Computed values

WC gives PbSnS2 in Pmmn (remark: doubtful: it includes the strain energy of another functional's geometry) a heat of formation of -0.5 eV/atom.
hybrid DFT (HSE06) gives Ge substituting for O (next to 1 Sn) in Ruddlesden-Popper barium orthostannate in I4/mmm (1/20 substitution) a unit-cell parameter a of 4.204 Å, a cell length c of 13.61 Å, a mean shortest interatomic distance from the doping site of 2.525 Å and a relative change in mean atomic volume of 5.171 %.
PET-OMat-S (machine-learned potential) gives Cl substituting for Se (site 2 of 4) in 6R-tantalum diselenide (1/16 substitution) (remark: doubtful: it includes the strain energy of another functional's geometry) an energy of substitution of -0.7 eV.
DFT (r2SCAN) gives Ni6TiSiGe3 in P-6m2 a mass per unit volume of 7.828 g/cm^3, an average nearest-neighbour interatomic distance of 2.328 Å, a unit-cell parameter a of 6.698 Å, a cell length c of 3.527 Å, a mean separation ⟨d⟩ between germanium and its 6 closest neighbors of 2.368 Å and a mean separation ⟨d⟩ between silicon and its 6 closest neighbors of 2.304 Å.
DFT-LDA predicts that Sc substituting for Ta in TiTaV2Ge2 in P4mm (1 in 4) (remark: doubtful: it includes the strain energy of another functional's geometry) has an energy of substitution of -0.8 eV.
DFT (r2SCAN) predicts that a neutral K vacancy in KNaMg2Bi2 in P4mm (24-atom cell) has an average outward relaxation of the first-neighbor shell around the defect of -0.040 Å and a largest atomic shift in the host crystal of 0.192 Å.
DFT (PBEsol) predicts that a (100) slab of orthorhombic WYN3 in Ama2 (7.5 Å thick) has an IP of 4.5 eV.
hybrid DFT (HSE06) gives orthorhombic CuMgSb in Pnma an electronic DOS in a window of about ±0.4 eV centered on the Fermi energy of 0.083 states/eV per atom.
rev-vdW-DF2 gives trigonal TiHf3Se8 in P-3m1 an electronic DOS in a window of about ±0.4 eV centered on the Fermi energy of 0.219 states/eV per atom and an alloy formation enthalpy from the P-3m1 parent compounds HfSe2 and TiSe2 of 12.32 meV atom⁻¹.
DFT (r2SCAN) predicts that the neutral C vacancy in CuNb2C MAX phase (32-atom supercell) has an electronic DOS in a window of about ±0.4 eV centered on the Fermi energy of 0.632 states/eV per atom.
WC predicts that a (11-20) slab of trigonal Bi2ZrHf3As2 in P3m1 (5.9 Å thick) has an E_vac − EF of 4.0 eV.
HSE12s gives a (110)-cut slab of Pd5Sc4Ca (thickness t ≈ 9 Å (ordered-cell indices)) an E_vac − EF of 3.4 eV.
TASK predicts that a (110) slab of cubic InAuMg in F-43m (4.5 Å thick) has an electronic DOS in a window of about ±0.2 eV centered on the Fermi energy of 0.544 states/eV per atom.
DFT (r2SCAN) gives a (110) slab of monoclinic In2PdSc in C2/m (4.5 Å thick) (remark: doubtful) an electronic DOS in a window of about ±0.2 eV centered on the Fermi energy of 0.660 states/eV per atom.
TM gives orthorhombic Sr3As2 (strontium arsenide) in Immm (remark: doubtful: it includes the strain energy of another functional's geometry) a heat of formation of -1.0 eV/atom. In experiments on Sr3As2 (phase not stated), the formation enthalpy is -147.3 kcal/mol (298 K).
optB88-vdW predicts that the neutral Mg vacancy in hexagonal Hf2MgC in P6_3/mmc (32 atoms per supercell, pure elements as reference) (remark: doubtful: it includes the strain energy of another functional's geometry) has a ΔEf of 1.9 eV.
rMS-RPBEl gives S substituting for Se (next to 4 Ca and 2 Y) in CaYSe2 in P4/mmm (12.5% S) an electronic DOS in a window of about ±0.4 eV centered on the Fermi energy of 0.312 states/eV per atom.
PET-OMat-S+D3(BJ) (machine-learned potential) gives a neutral Cl-on-Ge antisite in rhombohedral Y2GeCl2 in R-3m (35 atoms per supercell, pure elements as reference) a ΔEf of -1.6 eV.
DFT (r2SCAN) gives Hf substituting for Zr (next to 4 Sc and 8 Zr) in tetragonal Zr5Sc4 in I4/mmm (1/15 substitution) a unit-cell parameter a of 9.704 Å, a cell length c of 4.549 Å, an average of the 12 shortest interatomic distances from the doping site of 3.167 Å and a relative change in mean atomic volume of -0.103 %.
r2SCAN+rVV10 predicts that La substituting for Nb in A15 triniobium tin (1/24 substitution) has an electronic DOS in a window of about ±0.4 eV centered on the Fermi energy of 1.017 states/eV per atom.
DFT (r2SCAN) gives a sheet of VSnSe4 in C2/m (2 layers) a net magnetization of 0.2 Bohr magnetons per atom.
r2SCAN+D3(BJ)-ATM gives the neutral Cu vacancy in cubic ZnCu4Zr in F-43m (24-atom supercell) an electronic DOS in a window of about ±0.4 eV centered on the Fermi energy of 0.383 states/eV per atom.
vdW-DF2 predicts that a neutral H interstitial in Ga5AlSn in P4/mmm (28-atom cell) has an electronic DOS in a window of about ±0.4 eV centered on the Fermi energy of 0.397 states/eV per atom.
hybrid DFT (HSE06) gives the (110) surface of MgNbPt2 in P4/mmm (4.0 Å film) (remark: doubtful: it includes the strain energy of another functional's geometry) a surface energy per unit area of 2.0 J m⁻².